Q: What does r2SCAN+rVV10 give for a shorted capacitor of wurtzite AlN (0001) between Pt(111) electrodes (8 cation planes thick, fcc Pt strained to fit the film, abrupt single-domain model, with 1/3 N removed for each outermost cation at its top interface, polarized toward the top interface) (remark: not checked against measurements; an electrode reconstructed; an electrode reconstructed in the reference capacitor)?
A: The top-interface n-type SBH change from its stoichiometric value is -2.06 eV.